Simulation summary

AsBa4Mg4O2P3 [Amm2, orthorhombic], under biaxial strain of -3% in the (010) plane by GGA-PBEsol -> mean in-plane stress σ∥ (positive = tensile) -4.523 GPa
AlGaZn2 [C2/m, monoclinic], under biaxial strain of +2.4% in the (001) plane by GGA-PBEsol -> mean in-plane stress σ∥ (positive = tensile) 1.132 GPa